At the RPBE ΔSCF on r2SCAN+rVV10 geometries level, a surface Ru atom (bonded to 9 Ru, and to Cl of the adsorbate; 1.2 Å below the adsorbate-free surface's top heavy atom) beside intact adsorbed SiMe3Cl on O(2×2)/Ru(0001) surface with hcp-site O at 1/4 ML coverage (coverage 0.99 per nm²) (remark: its lab check passed, but had no case like this; at best metastable, as a reacted form is lower) shows a binding energy of the Ru 3d5/2 photoemission line (zero at the Fermi level, calibrated using one measured line) of 279.63 eV and a Ru 3d5/2 CLS relative to the substrate component of -0.37 eV.